DFT results

r2SCAN on HSE06 geometries run on beta-Ga2O3 (#12), N_O-V_O, charge 0, spin 1/2, on the O site with 3 Ga at a mean 1.91 Å and the O site with 4 Ga at a mean 2.01 Å, about Cs symmetry, nucleus: Ga with 3 O at 1.85 to 1.88 Å, with the most spin (remark: this charge is never the stable one) finished: e²qQ/h for ⁶⁹Ga = 16.4 MHz, net unpaired spin inside the atomic Voronoi polyhedron = 0.471 electrons